r²SCAN ΔSCF on r²SCAN+rVV10 geometries run on TMS-functionalized α-cristobalite SiO2(101) with 2.4 O-TMS and 2.4 OH per nm², surface Si atom (bonded to O and 3 C; 1.4 Å below the surface's top heavy atom; one of 4 alike) (remark: its lab check passed, but had no case like this; one of several forms of this termination) finished: Si 2p3/2 ionization potential (IP, relative to vacuum, aligned to one experimental line) = 105.70 eV, EB(Si 2p3/2) − EB(substrate Si 2p3/2) = -2.14 eV, initial-state part of BE(Si 2p3/2) − BE(substrate Si 2p3/2) = -1.86 eV, final-state (screening) contribution to the Si 2p3/2 binding energy shift from the substrate line = -0.28 eV
HSE06 ΔSCF on r²SCAN+rVV10 geometries run on bare Si(100) p(2×2) surface with tilted dimers, surface Si atom (bonded to 3 Si, and to Br of the adsorbate; 0.3 Å below the adsorbate-free surface's top heavy atom) beside reacted SiBr4 (split into Br3Si (on Si) and Br (on Si)), coverage 0.85 per nm² (remark: its lab check passed, but had no case like this; other products may be lower) finished: Si 2p3/2 BE (vs. E_vac of the adsorbate-free surface, one-point calibration to experiment) = 105.10 eV, EB(Si 2p3/2) − EB(substrate Si 2p3/2) = 0.81 eV
RPBE ΔSCF on r²SCAN+rVV10 geometries run on pristine CoSi2(111) terminated by a complete Si–Co–Si triple layer, surface Si atom (bonded to 3 Co, and to N of the adsorbate; 0.2 Å above the adsorbate-free surface's top heavy atom) beside intact adsorbed Co(CO)3(NO), coverage 0.91 per nm² (remark: its lab check passed, but had no case like this; at best metastable, as a reacted form is lower) finished: EB(Si 2p3/2) (EF = 0, calibrated to one experimental line) = 99.40 eV, EB(Si 2p3/2) − EB(substrate Si 2p3/2) = -0.09 eV